formula  system  method  remark  lowest principal static k-value  intermediate principal component of the diagonalized static dielectric tensor  largest eigenvalue of the static dielectric tensor
perovskite SrTiO3/CaTiO3 (001) superlattice  1 and 1 cation planes in turn, stress-free, space group Pmc21, pseudocubic axes a ≤ b, single domain at 0 K and fixed strain  GGA-PBEsol  the same calculation in r2SCAN+rVV10 missed its lab check; a very soft mode makes the permittivity uncertain normal to the layers; the cell is polar, so this may be a frozen ferroelectric's response; omits the quantum motion that keeps real SrTiO3 non-polar  88.6  147  483
rutile TiO2 with 2 In for Ti and 2 Cl for O in 8 formula units  lowest arrangement found, stress-free, space group Imma, the ideal rutile cell's axes a ≤ b, single domain at 0 K and fixed strain  GGA-PBEsol  the same calculation in r2SCAN+rVV10 missed its lab check; undoped rutile TiO2 comes out much too soft  36.2  51.2  372
TiO2 in the rutile structure with Zn on 1 of the Ti sites and H on 2 of the interstitial sites in 8 formula units  Cm symmetry, lowest in energy of the configurations tested, zero-stress cell, axes as in ideal rutile (a ≤ b), single domain at constant strain and 0 K  GGA-PBEsol  the same calculation in r2SCAN+rVV10 missed its lab check; undoped rutile TiO2 comes out much too soft  40.8  45.7  96.5
perovskite modification of SrTiO3  (110) film at -1% biaxial strain, space group Cm, pseudocubic axes a ≤ b, single domain at 0 K and fixed strain  GGA-PBEsol  the same calculation in r2SCAN+rVV10 missed its lab check; functionals disagree over twofold along one direction; functionals disagree on whether it's polar; the cell is polar, so this may be a frozen ferroelectric's response; its symmetry isn't settled; omits the quantum motion that keeps real SrTiO3 non-polar  322  437  1450
perovskite SrTiO3  (110) film clamped to the lattice of SrMoO3, space group Cc, pseudocubic axes a ≤ b, single domain at 0 K and fixed strain  LDA  the same calculation in r2SCAN+rVV10 missed its lab check; the cell is polar, so this may be a frozen ferroelectric's response; omits the quantum motion that keeps real SrTiO3 non-polar  135  264  494
perovskite SrTiO3 with 1 Zn for Ti and 2 Nb for Ti in 8 formula units  lowest arrangement found, stress-free, space group P1, pseudocubic axes a ≤ b ≤ c, single domain at 0 K and fixed strain  r2SCAN+rVV10 with PBEsol's Born charges and ε∞  this method missed its lab check; a very soft mode makes the permittivity uncertain along one axis; functionals give different space groups; the cell is polar, so this may be a frozen ferroelectric's response; omits the quantum motion that keeps real SrTiO3 non-polar  94.0  443  660
rutile-structured TiO2 with Ti-site co-substitution of 2 Sc and 1 W per 8-f.u. supercell  T = 0 K, single domain, strain fixed at the zero-stress geometry, most favorable configuration found, SG Imm2, ideal rutile cell axes, a ≤ b  GGA-PBEsol  the same calculation in r2SCAN+rVV10 missed its lab check; the cell is polar, so this may be a frozen ferroelectric's response; undoped rutile TiO2 comes out much too soft  29.1  99.9  129
Hf- and O-deficient SrHfO3 perovskite (1 V_Hf and 2 V_O in 8 formula units)  most stable configuration found, fully relaxed, P1 symmetry, pseudocubic a ≤ b ≤ c, clamped single-domain values at 0 K  r2SCAN+rVV10 with PBEsol's Born charges and ε∞  this method missed its lab check  21.1  21.2  25.0